Simulation summary

tetragonal Ga2AlAsSb2 (I-4m2), under uniaxial strain of -3% in the [110] direction, other dimensions fixed
functional: LDA
DOS within ~0.2 eV of EF: 0.351 states/eV per atom
strain energy per atom: 8.569 meV per atom
σ_uniaxial (tensile > 0): -4.463 GPa

TaW2VP4 (C2)
functional: r²SCAN
DOS within ~0.2 eV of EF: 0.460 states/eV per atom

PdAgO2 (Pmmm), -2% biaxial strain in the (001) plane
functional: LDA
DOS within ~0.2 eV of EF: 0.483 states/eV per atom
average band velocity magnitude at EF: 3.111 10⁵ m/s

rhombohedral BaZnCuSi (R3m)
functional: HSE06
DOS within ~0.2 eV of EF: 0.555 states/eV per atom
average band velocity magnitude at EF: 4.586 10⁵ m/s

hexagonal Zr3Pb (P6_3/mmc), in the Zr3Ga lattice
functional: PBEsol
DOS within ~0.2 eV of EF: 0.744 states/eV per atom

trigonal Ga2AlPN2 (P3m1)
functional: r²SCAN
DOS within ~0.2 eV of EF: 0.057 states/eV per atom

CaCu5-type SrPt5
functional: r²SCAN
DOS within ~0.2 eV of EF: 0.569 states/eV per atom

RuPdSi (F-43m)
functional: r²SCAN
DOS within ~0.2 eV of EF: 0.646 states/eV per atom
average band velocity magnitude at EF: 5.482 10⁵ m/s
free-carrier plasma energy averaged over all directions: 6.472 eV
product of resistivity and electron mean free path, averaged over directions: 7.496 10⁻¹⁶ Ω m²